Computed values

According to r2SCAN meta-GGA, monoclinic As2P2S4 (P2_1/c) has a calculated Kane energy of the transition across the least direct gap of 0.10 eV.

At the DD-r2SCANH with spin-orbit coupling level, monoclinic Ga2O6ScTl (Cm) shows a calculated band gap of 4.0 eV.